First-principles data

Formula & Symmetry & Case & Theory & Result \\
\hline
monoclinic AlNbO$_4$ & C2/m & - & HSE06+BSE & binding energy E$_b$ of the lowest-energy direct exciton 1.105 eV; lowest bright exciton energy 4.551 eV; n(589 nm) with excitonic effects 2.074 \\
hexagonal LiAuC$_2$(11$\bar{2}$0) slab & P$\bar{6}$m2 & 5.6 Å slab & HSE06+BSE & binding energy E$_b$ of the lowest-energy direct exciton 1.092 eV; lowest bright exciton energy 1.758 eV \\
monoclinic ScNaV$_2$O$_7$ & C2 & - & HSE06+BSE & binding energy E$_b$ of the lowest-energy direct exciton 1.635 eV; lowest bright exciton energy 3.568 eV; n(589 nm) with excitonic effects 2.135 \\
tetragonal Na$_4$H$_8$InBO$_8$Cl$_2$ & P$\bar{4}$m2 & - & G0W0+BSE & binding energy E$_b$ of the lowest-energy direct exciton 1.265 eV; lowest bright exciton energy 5.862 eV; n(589 nm) with excitonic effects 1.580 \\
Ca2SnSe4 & Pbam & (010) surface, 5.8 Å film & HSE06+BSE & binding energy E$_b$ of the lowest-energy direct exciton 1.050 eV; lowest bright exciton energy 0.889 eV \\
monoclinic Ag$_2$AuGaF$_6$(010) slab & C2/m & 4.3 Å slab & HSE06+BSE & binding energy E$_b$ of the lowest-energy direct exciton 1.833 eV; lowest bright exciton energy 1.963 eV \\
monoclinic Mg$_2$HfTi$_3$O$_{10}$ & Cm & - & HSE06+BSE & binding energy E$_b$ of the lowest-energy direct exciton 0.763 eV; lowest bright exciton energy 4.035 eV; n(589 nm) with excitonic effects 2.218 \\
BaMgZr2O6 & I-42m & - & HSE06+BSE & binding energy E$_b$ of the lowest-energy direct exciton 0.734 eV; n(589 nm) with excitonic effects 2.172 \\